With SCAN+rVV10, we obtain for a neutral Y monovacancy (V$_{Y}$) in YFe$_2$GeP [No. 107] (vs. pure elements, 25 atoms/cell) (remark: doubtful: it includes the strain energy of another functional's geometry) a defect formation energy of 4.90 eV. With PBEsol, we obtain for neutral antisite Se on the Te sublattice (Se$_{Te}$) in Ta$_4$CuTe$_4$Se$_4$ [No. 216] (vs. pure elements, 52 atoms/cell) a defect formation energy of -0.40 eV. With r2SCAN, we obtain for neutral antisite Se on the Pb sublattice (Se$_{Pb}$) (site 2 of 2) in MgPb$_2$Sn$_2$Se$_5$ [No. 44] (vs. pure elements, 30 atoms/cell) a defect formation energy of 2.07 eV. With rVV10, we obtain for a neutral Nb monovacancy (V$_{Nb}$) (next to 1 C and 5 N) in TiNbCN [No. 99] (vs. pure elements, 32 atoms/cell) (remark: doubtful: it includes the strain energy of another functional's geometry) a defect formation energy of 2.00 eV. Calculations on a neutral Ti monovacancy (V$_{Ti}$) in Hf$_2$TiSi$_2$ [No. 127] (vs. pure elements, 30 atoms/cell) with rev-vdW-DF2 (remark: doubtful: it includes the strain energy of another functional's geometry) yield a defect formation energy of 3.19 eV. Calculations on a neutral As interstitial (As$_{i}$) in Ga$_3$Al$_3$As$_2$Sb$_4$ [No. 25] (vs. pure elements, 24 atoms/cell) with PBEsol (remark: doubtful) yield a defect formation energy of 2.03 eV. Calculations on a neutral Rh vacancy in Y2Rh3Cu [R-3m] (24-atom cell, from the pure elements) with PET-MAD-S 1.6 (machine-learned potential) yield a defect formation energy of 2.56 eV. With optB88-vdW, we obtain for a neutral Ta interstitial (Ta$_{i}$) in Y$_3$Zr$_3$TaN$_8$ [No. 166] (vs. pure elements, 60 atoms/cell) (remark: doubtful: it includes the strain energy of another functional's geometry) a defect formation energy of -0.49 eV. Calculations on a neutral Ti monovacancy (V$_{Ti}$) (site 2 of 5) in Ti$_{12}$PtIn$_3$ [No. 123] (vs. pure elements, 32 atoms/cell) with SG4 (remark: doubtful: it includes the strain energy of another functional's geometry) yield a defect formation energy of 1.97 eV. With PBEsol, we obtain for a neutral Sr monovacancy (V$_{Sr}$) (site 2 of 2) in Sr$_3$HfNb$_2$O$_9$ [No. 123] (vs. pure elements, 30 atoms/cell) a defect formation energy of 2.64 eV. With r2SCAN, we obtain for a neutral In monovacancy (V$_{In}$) (9-fold site) in Ni$_3$AuIn$_2$ [No. 187] (vs. pure elements, 36 atoms/cell) a defect formation energy of 2.95 eV. Calculations on neutral H at an interstitial site (H$_{i}$) in SrSi$_2$ [No. 166] (24-atom simulation cell, Si-rich chemical potentials) with r2SCAN yield a defect formation energy of 0.12 eV.